crystal; space group; theory; volume [Å³/atom]
Mg4HfTe6; P-31m; r2SCAN+rVV10; 27.4
SbB3N3F3; P1, No. 1; r2SCAN+rVV10; 12.5
K2WO(O2)F4; Cmc21; r2SCAN+rVV10; 15.3
Hf9C4N6; Cmcm; r²SCAN; 12.1
Bi3AsTe6; R3m, No. 160; HSE06+D3; 30.6
Ba18BiV11O48; Cm, No. 8; r²SCAN; 16.1
Pt3CuSn4; P-3m1; r²SCAN; 19.9
Cr3MnFe4Al8Si8; Cmm2; r²SCAN; 12.1